Computed values

tetragonal AlB2N2P (I-4m2), +1.2% biaxial strain in the (001) plane by DFT-LDA → hole effective mass (harmonic mean over directions) 0.393 m_0, ΔE vs. the undeformed cell 3.393 meV per atom, average of the two in-plane principal stresses (tension taken as positive) 4.913 GPa
rhombohedral ordered In0.5Al0.5N (R3m), -3% biaxial strain in the (0001) plane by revPBE+D3(BJ) → hole effective mass (harmonic mean over directions) 0.391 m_0
rhombohedral MgGeO2 (R-3m) by LDA (VWN) → hole effective mass (harmonic mean over directions) 0.511 m_0
rocksalt CaSe (Fm-3m), -2% biaxial strain in the (001) plane by TASK → hole effective mass (harmonic mean over directions) 0.460 m_0
rhombohedral MgCN2 (R-3m), +2.4% biaxial strain in the (0001) plane by BLYP → hole effective mass (harmonic mean over directions) 1.306 m_0, ΔE vs. the undeformed cell 6.030 meV per atom, average of the two in-plane principal stresses (tension taken as positive) 3.568 GPa
cubic BP by GGA-PBE → hole effective mass (harmonic mean over directions) 0.282 m_0
ZnTe, -3.6% biaxial strain in the (001) plane, other dimensions held by GGA-PBEsol → hole effective mass (harmonic mean over directions) 0.197 m_0; vs measured: unstrained ZnTe (F-43m): hole mass = 0.65 m_e (298 K)
tetragonal AlScAs2 (P-4m2) by DFT-LDA → hole effective mass (harmonic mean over directions) 0.835 m_0